{"compound": "Co5 Mg1", "space_group": "P-62m, hexagonal", "method": "DFT-PBEsol", "density of states within about 0.2 eV of the Fermi level [states/eV per atom]": 0.979, "spin polarisation near the Fermi level [%]": -63.92, "shear modulus (Hill average) [GPa]": 64.92, "Young's modulus (Hill average) [GPa]": 170.3, "elastic constant C11 [GPa]": 198.4, "elastic constant C12 [GPa]": 94.43}
{"compound": "Al1 Ge1 Pt1", "space_group": "F-43m, cubic", "method": "DFT-HSE06", "remark": "doubtful", "density of states within about 0.4 eV of the Fermi level [states/eV per atom]": 0.280}
{"compound": "Hg1 Sn1 Sr1", "space_group": "P63mc, hexagonal", "system": "+2% [0001] uniaxial strain", "method": "DFT-r2SCAN", "remark": "without LO-TO splitting", "highest zone-center phonon [cm-1]": 135}
{"compound": "palmierite-type Ba3Nb2O8", "space_group": "R-3m, rhombohedral", "method": "DSH", "theoretical band gap [eV]": 7.60}
{"compound": "Nb2RuMo2", "space_group": "I4/mmm", "method": "HSE03", "theoretical band gap [eV]": 0.00}
{"compound": "AgB", "space_group": "P-3m1", "system": "on the lattice of PtB", "method": "DFT-r2SCAN", "density of states within about 0.2 eV of the Fermi level [states/eV per atom]": 0.356, "mean Fermi velocity [10⁵ m/s]": 7.282, "Drude plasma energy (mean over directions) [eV]": 7.345, "Drude plasma energy (in the basal plane) [eV]": 7.391, "Drude plasma energy (along c) [eV]": 7.252, "resistivity times mean free path, ρλ (mean over directions) [10⁻¹⁶ Ω m²]": 8.146}
{"compound": "Nb2WMo", "space_group": "F-43m", "method": "MS-PBEl", "density of states within about 0.2 eV of the Fermi level [states/eV per atom]": 0.615, "mean Fermi velocity [10⁵ m/s]": 7.796}
{"compound": "Ba4 Ge1 O8 Si1", "space_group": "Pmn21, orthorhombic", "method": "DFT-HSE06", "density [g/cm³]": 5.586, "mean distance to the nearest neighbour [Å]": 1.958, "lattice constant a [Å]": 5.879, "lattice constant b [Å]": 7.537, "lattice constant c [Å]": 10.44, "mean distance from Si to its 4 nearest neighbours [Å]": 1.640}
{"compound": "LaMo2Si2C", "space_group": "P4/mmm", "method": "PET-OMAD-S (machine-learned potential)", "bulk modulus [GPa]": 159}
{"compound": "ScMoN3", "space_group": "Ama2", "system": "+1.5% biaxial strain in the (100) plane", "method": "DFT-PBEsol", "remark": "without LO-TO splitting", "highest zone-center phonon [cm-1]": 895}
{"compound": "In4Co4BiSb3", "space_group": "P-43m", "method": "DFT-PBEsol", "bulk modulus [GPa]": 102}
{"compound": "Al2 Au1 Cu5", "space_group": "I4/mmm, tetragonal", "method": "PBEsol+D3(BJ)", "volume [Å³/atom]": 12.3}
{"compound": "Ag2 O4 Rb2 Th1", "space_group": "C2/m, monoclinic", "system": "cell parameters taken from Rb2Na2ThO4", "method": "r2SCAN+D4", "lowest optical phonon at the zone centre (negative if imaginary) [cm⁻¹]": 52.97, "mean electronic relative permittivity": 4.062, "long-wavelength refractive index (mean over directions)": 2.015}
{"compound": "Hf2 In1 N1", "space_group": "R3m, rhombohedral", "method": "LDA (VWN)", "remark": "doubtful: it includes the strain energy of another functional's geometry", "energy relative to the P63/mmc structure [meV/atom]": 17.55}
{"compound": "Pt3Cu5", "space_group": "R-3m", "method": "DFT-PBEsol", "bulk modulus [GPa]": 213}
{"compound": "ZrSn2S5Se", "space_group": "P3m1", "system": "+1.6% biaxial strain in the (0001) plane", "method": "sX-LDA", "volume [Å³/atom]": 23.2}
{"compound": "Cd1 Hg4 Se5", "space_group": "Imm2, orthorhombic", "method": "DFT-r2SCAN", "remark": "without LO-TO splitting", "highest zone-center phonon [cm-1]": 181}
{"compound": "MgZnAl4O8", "space_group": "R3m", "method": "DD-r2SCANH", "theoretical smallest direct gap [eV]": 7.731}
{"compound": "CsCl-type MnRh", "method": "DFT-PBEsol", "remark": "not the ground state", "magnetic moment [μB/atom]": 0.00}
{"compound": "Ba2YZrO6", "space_group": "C2/m", "system": "+2.4% biaxial strain in the (001) plane, other dimensions held", "method": "DFT-PBEsol", "lowest optical phonon at the zone centre (negative if imaginary) [cm⁻¹]": 27.50}
{"compound": "Mo3 Pt2 Ta3", "space_group": "R32, rhombohedral", "method": "PET-MAD-S 1.6 (machine-learned potential)", "formation energy [eV/atom]": -0.31}
{"compound": "Cu3 Ga1 In2 O6", "space_group": "C2/m, monoclinic", "method": "DFT-r2SCAN", "lowest optical phonon at the zone centre (negative if imaginary) [cm⁻¹]": 61.02}
{"compound": "Ag5 Sc1", "space_group": "P-62m, hexagonal", "method": "SOGGA11", "density of states within about 0.2 eV of the Fermi level [states/eV per atom]": 0.578}
{"compound": "Au2 Ga1 Hf1", "space_group": "P4/mmm, tetragonal", "method": "r2SCAN-L", "formation energy [eV/atom]": -0.26}